B2GP-PLYP-D3(BJ)//ωB97X-D3(BJ) gives the reaction Ni(O)H(g) → NiH(g) + O(g) (remark: not checked against measurements; a ground state's spin is unsure; spin-contaminated) a dissociation energy at 0 K of 3.12 eV. B2GP-PLYP-D3(BJ)//ωB97X-D3(BJ) gives the vapor-phase elimination of atomic H from MnH(CO)4 to give Mn(CO)4 (remark: not checked against measurements; a ground state's spin is unsure; spin-contaminated) a dissociation energy at 0 K of 3.02 eV. ωB97M-V//ωB97X-D3(BJ) predicts that the gas-phase dissociation FeO → Fe + O (remark: not checked against measurements) has a dissociation energy at 0 K of 3.81 eV. r²SCAN-D4//ωB97X-D3(BJ) predicts that the gas-phase dissociation NEtMe → C2H5 + NMe (parent molecule: ethylmethylaminyl radical) (remark: not checked against measurements) has a dissociation energy at 0 K of 2.87 eV. ωB97M-V//ωB97X-D3(BJ) predicts that the reaction MoOF$_3$(g) → MoF$_3$(g) + O(g) (remark: not checked against measurements) has a dissociation energy at 0 K of 5.80 eV. PBE0-D3(BJ)//ωB97X-D3(BJ) gives the gas-phase dissociation nBu → C2H5 + C2H4 (parent molecule: butyl radical) (remark: not checked against measurements) a dissociation energy at 0 K of 1.08 eV. B2GP-PLYP-D3(BJ)//ωB97X-D3(BJ) gives the gas-phase dissociation BiPh3 → BiPh2 + Ph (remark: not checked against measurements) a dissociation energy at 0 K of 2.81 eV. PBE0-D3(BJ)//ωB97X-D3(BJ) gives the removal of OH from gaseous TaO(OH)$_3$ to leave TaO(OH)$_2$ (remark: not checked against measurements) a dissociation energy at 0 K of 5.39 eV. r²SCAN-D4//ωB97X-D3(BJ) gives the gas-phase dissociation Ni(CO)3(NH3) → Ni(CO)2(NH3) + CO (remark: not checked against measurements) a dissociation energy at 0 K of 1.39 eV. PBE0-D3(BJ)//ωB97X-D3(BJ) predicts that the gas-phase dissociation Mo(OEt) → Mo + OEt (remark: not checked against measurements; a structure keeps a stray imaginary mode) has a dissociation energy at 0 K of 2.86 eV. PBE0-D3(BJ)//ωB97X-D3(BJ) gives the gas-phase dissociation SiHFClI → SiFClI + H (remark: not checked against measurements) a dissociation energy at 0 K of 3.65 eV. PBE0-D3(BJ)//ωB97X-D3(BJ) predicts that the gas-phase dissociation Al(OiPr) → Al + OiPr (remark: not checked against measurements) has a dissociation energy at 0 K of 4.87 eV. CCSD(T)//ωB97X-D3(BJ) predicts that the reaction InCl$_2$I(g) → InCl$_2$(g) + I(g) (remark: not checked against measurements) has a dissociation energy at 0 K of 2.61 eV. r²SCAN-D4//ωB97X-D3(BJ) predicts that the gas-phase dissociation HCOOMe → CH3OCO + H (parent molecule: methyl formate) (remark: not checked against measurements) has a dissociation energy at 0 K of 4.04 eV. ωB97M-V//ωB97X-D3(BJ) predicts that the gas-phase dissociation MgCp(NHMe) → Mg(NHMe) + Cp (remark: not checked against measurements) has a dissociation energy at 0 K of 3.63 eV. B2GP-PLYP-D3(BJ)//ωB97X-D3(BJ) predicts that the gas-phase dissociation Hf(OMe)4(CO) → Hf(OMe)3(CO) + OCH3 (remark: not checked against measurements) has a dissociation energy at 0 K of 4.55 eV. ωB97M-V//ωB97X-D3(BJ) gives the reaction YCl$_3$(OH$_2$)(g) → YCl$_2$(OH$_2$)(g) + Cl(g) (remark: not checked against measurements) a dissociation energy at 0 K of 5.64 eV. ωB97M-V//ωB97X-D3(BJ) predicts that the reaction ReO$_2$H(g) → Re(O)H(g) + O(g) (remark: not checked against measurements; a ground state's spin is unsure) has a dissociation energy at 0 K of 6.61 eV. PBE0-D3(BJ)//ωB97X-D3(BJ) predicts that the gas-phase dissociation SbOF3 → SbF3 + O (remark: not checked against measurements) has a dissociation energy at 0 K of 1.79 eV. r²SCAN-D4//ωB97X-D3(BJ) gives the gas-phase dissociation FeCp(NH2) → Fe(NH2) + Cp (remark: not checked against measurements; a ground state's spin is unsure) a dissociation energy at 0 K of 3.66 eV. r²SCAN-D4//ωB97X-D3(BJ) predicts that the gas-phase dissociation CoH(chd) → Co(chd) + H (chd: 1,3-cyclohexadiene) (remark: not checked against measurements; a ground state's spin is unsure) has a dissociation energy at 0 K of 3.12 eV. CCSD(T)//ωB97X-D3(BJ) gives the gas-phase dissociation Sb(OEt)2 → Sb(OEt) + OEt (remark: not checked against measurements; a structure keeps a stray imaginary mode) a dissociation energy at 0 K of 2.90 eV. ωB97M-V//ωB97X-D3(BJ) gives the gas-phase dissociation Fe(CO)3(CNMe) → Fe(CO)2(CNMe) + CO (CNMe: methyl isocyanide) (remark: not checked against measurements; a ground state's spin is unsure) a dissociation energy at 0 K of 1.31 eV. ωB97M-V//ωB97X-D3(BJ) predicts that the reaction HfH$_2$Cl(g) → HfHCl(g) + H(g) (remark: not checked against measurements; spin-contaminated) has a dissociation energy at 0 K of 3.09 eV.